| Formula | Symmetry | Method | Result |
|---|---|---|---|
| orthorhombic AgSnZr | Pnma, No. 62 | r2SCAN | zirconium 4d occupation number per atom 3.2; DOS-weighted average of E − E$_{F}$ over occupied Zr 4d states -2.02 eV; silver 4d occupation number per atom 9.7; DOS-weighted average of E − E$_{F}$ over occupied Ag 4d states -5.79 eV; tin 5s occupation number per atom 1.4; DOS-weighted average of E − E$_{F}$ over occupied Sn 5s states -8.37 eV |
| ramsdellite TiO2 | Pnma | r2SCAN | mean Bader atomic volume of titanium 6.9 Å³; mean Bader atomic volume of oxygen 13.5 Å³ |